First-principles data

Task: estimate the PET-OMat-S (machine-learned potential) result for MnNi2As [P4/mmm, tetragonal].
Answer: atomic volume 12 Å³/atom

Task: estimate the GGA-PBEsol result for Y3AsOS2 [C2/m, monoclinic].
Answer: atomic volume 21 Å³/atom